AgBi3S6 [P-1], -1.6% uniaxial strain along [010]; PET-OMat-S (machine-learned potential); E<sub>strain</sub>: 1.343 meV/atom; uniaxial stress (tension positive): -1.021 GPa
zinc-blende InP [F-43m]; HISS; calculated band gap: 1.74 eV; vs lab value: band gap 1.3 eV (300 K)
Mo1 Ta3 W2 [P4/mmm, no. 123]; rSCAN; density of electronic states g(E) within roughly 0.2 eV on either side of the Fermi level: 0.729 states/eV per atom
InAlS3 [R3c], -4.5% uniaxial strain along [0001], other dimensions held; DFT-r2SCAN; nearest-neighbor distance averaged over all atoms: 2.396 Å; minimum first-shell distance around Al: 2.368 Å; maximum distance from Al to its first-shell neighbors: 2.454 Å
Ba2 La1 O6 Ta1 [C2/m, no. 12], under biaxial strain of -1% in the (001) plane; DFT-r2SCAN; E<sub>strain</sub>: 1.837 meV/atom; mean in-plane normal stress in the tension-positive convention: -1.827 GPa
Cl4 O4 Sc3 V1 [Fmm2, no. 42]; MACE-MPA-0+D3(BJ) (machine-learned potential); average volume per atom: 18.3 Å³/atom
Y4NiCu3 [P4/mmm]; DFT-PBEsol; ρ(300 K): 21.7 micro-ohm cm
GaS [R3m], -1.5% biaxial strain in the (0001) plane; r²SCAN+D3(BJ); out-of-plane strain normal to (0001): 0.831 %